Calculated properties

formula	symmetry	system	theory	remark	result
NbGa(001) slab	I4<sub>1</sub>/amd, tetragonal	19.7 Å film	r2SCAN	-	surface energy per unit area 2.33 J/m2
LuHCl	-	neutral H vacancy in a sheet, 24-atom cell, from the pure elements	HSE06	doubtful: it includes the strain energy of another functional's geometry	E<sub>form</sub> 0.69 eV
BaSrCa4O6	C2/m	-	rigid-ion Morse (force field)	-	K<sub>0</sub> 97 GPa
ordered K<sub>1.5</sub>Na<sub>0.5</sub>ZnSn	Pm, monoclinic	neutral V<sub>K</sub> defect (site 2 of 3), 32-atom cell	PBEsol	doubtful: the moment doesn't fit the electron count, so bands are partly filled on this k-mesh	cell spin magnetic moment 0.733 μB; largest local spin magnetic moment μ<sub>spin</sub> 0.051 μB
ordered CdS<sub>0.4</sub>Se<sub>0.6</sub>(100) slab	C2, monoclinic	18.9 Å film	sX-LDA	-	theoretical electronic band gap 1.13 eV
Ba<sub>2</sub>Pd<sub>6</sub>GeAs(11-20) slab	R-3m, rhombohedral	13.3 Å film	HSE06	-	work function φ 3.73 eV
Fe3N2	Pnma	(001) surface, 22.0 Å film	r2SCAN	-	⟨d<sub>NN</sub>⟩ 2.001 Å; geometric slab thickness excluding atomic radii 21.02 Å; minimum atomic pair distance r<sub>min</sub> 1.864 Å
Ti4RhAg	P4/mmm	(110) surface, 8.5 Å film	r2SCAN+rVV10	-	work function φ 4.13 eV
PbSi<sub>7</sub>C<sub>2</sub>	Cm, monoclinic	-	GFN1-xTB (tight binding)	-	average volume per atom 18.5 Å^3/atom
Sc2ZrZn	P4/mmm	-	PBEsol	-	average volume per atom 20.3 Å^3/atom
ordered W<sub>0.25</sub>Mo<sub>0.75</sub>SeTe	Cm, monoclinic	-	HSE06+D3	-	average volume per atom 22.3 Å^3/atom
Cs<sub>3</sub>Rb<sub>2</sub>AuBi<sub>2</sub>	R-3m, rhombohedral	-	r2SCAN+D4	doubtful	hole eff. mass (directional harmonic avg.) 1.005 m_e